Sb3AsS6 (Pmc2_1), silicon-on-arsenic substitution (Si(As)) | a hydrogen-like model (on r2SCAN+rVV10's band mass) (remark: a hydrogen-like estimate) | donor CTL below the CB minimum: 0.00 eV | depth of the defect's deepest level from the nearer band edge: 0.00 eV
BeGeSb2 (I-42d), interstitial fluorine (F(i)) | r2SCAN+rVV10, against HSE06's band edges | donor CTL below the CB minimum: 0.24 eV | acceptor ionization energy ΔE_A from the valence band edge: 0.27 eV | depth of the defect's deepest level from the nearer band edge: 0.24 eV
6H-carborundum (P6_3mc), chromium-on-silicon substitution (Cr(Si)) | r2SCAN, against HSE06's band edges | donor CTL below the CB minimum: 2.39 eV | acceptor ionization energy ΔE_A from the valence band edge: 2.64 eV | depth of the defect's deepest level from the nearer band edge: 0.52 eV
Cu2Ga2Te3S (C2), Co on Cu's site | r2SCAN+rVV10, against HSE06's band edges | donor CTL below the CB minimum: 1.06 eV | depth of the defect's deepest level from the nearer band edge: 0.41 eV | photon energy ħω_max at the maximum of the defect emission band: 0.92 eV | classical capture barrier: 1.42 eV